Computed values

formula; space group; case; method; remark; substitution energy [eV]
ordered W0.5Mo0.5Se2; No. 187; vanadium-on-W substitution, sublattice concentration 1/4; PET-OMat-S (machine-learned potential); doubtful: it includes the strain energy of another functional's geometry; -0.59
GaAlAs2; P3m1; Sn substituting for Ga (site 3 of 3), 1 in 9; LDA; doubtful: it includes the strain energy of another functional's geometry; 1.28
HgZn2S3; No. 156; P-on-S substitution (site 5 of 6), sublattice concentration 1/18; r²SCAN; -; 1.59
spinel CdGa2O4; Fd-3m; In substituting for Ga, 1 in 8; PBE; -; 0.75
quartz-type germanium(IV) oxide; -; N-on-O substitution, sublattice concentration 1/18; SevenNet-l3i5 (machine-learned potential); -; 4.56
YCu; No. 221; Cd-on-Cu substitution, sublattice concentration 1/16; PBEsol; -; -0.04
titanium disulphide; -; In-on-Ti substitution in a sheet, sublattice concentration 1/12; PBE; -; 3.78
ordered Sn0.75Ge0.25O2; No. 12; Sb-on-Sn substitution (site 1 of 2), sublattice concentration 1/12; r²SCAN; doubtful; 1.81
alpha-germanium(II) telluride; -; Bi-on-Te substitution, +1% biaxial strain in the (0001) plane, 1/16 doping; PBEsol; -; 0.91
Zn3In2Te6; P3m1; Cd substituting for In (4-fold site), 1 in 6; rVV10; -; -0.17
ZrCuSiAs; No. 129; Ta-on-Zr substitution, sublattice concentration 1/8; PBE; -; 1.57
ThSbTe; No. 129; La-on-Th substitution, sublattice concentration 1/8; PBEsol; -; -1.02
H2MnO2; No. 12; Bi-on-Mn substitution, sublattice concentration 1/6; r²SCAN+rVV10; doubtful: it includes the strain energy of another functional's geometry; 3.53
Zr2AlN MAX phase; -; O-on-N substitution, sublattice concentration 1/8; SevenNet-l3i5 (machine-learned potential); -; -1.30
Sc5InN6; No. 65; O-on-N substitution (site 3 of 4), sublattice concentration 1/12; WC; doubtful: it includes the strain energy of another functional's geometry; -2.59
VWN2; No. 25; Ti-on-vanadium substitution, sublattice concentration 1/8; r²SCAN; -; -1.45
Hf2Au; No. 139; Zr-on-Hf substitution, -0.75% biaxial strain in the (001) plane, 1/18 doping; PET-MAD-S 1.6 (machine-learned potential); -; 0.00
tetragonal tungsten silicide; -; vanadium-on-W substitution, -1.2% biaxial strain in the (001) plane, 1/9 doping; MACE-MPA-0 (machine-learned potential); -; -0.33
ordered AlP0.5As0.5; No. 160; Ga-on-Al substitution (next to 1 As and 3 P), sublattice concentration 1/14; PBEsol; -; 0.35
niobium monophosphide; No. 109; Hf-on-Nb substitution, sublattice concentration 1/18; LDA; -; -0.15
fluorite-type barium difluoride; -; Pb-on-Ba substitution, sublattice concentration 1/8; LDA; doubtful: it includes the strain energy of another functional's geometry; 4.89
C15 NbCr2; No. 227; Ti-on-Nb substitution, sublattice concentration 1/8; PET-OMat-S (machine-learned potential); -; -0.41
chalcopyrite BeGeP2; -; Li-on-Be substitution, sublattice concentration 1/8; LDA; doubtful: it includes the strain energy of another functional's geometry; 1.12
Pb3S2Se; No. 139; Bi-on-Se substitution, sublattice concentration 1/5; r²SCAN+rVV10; doubtful; 2.56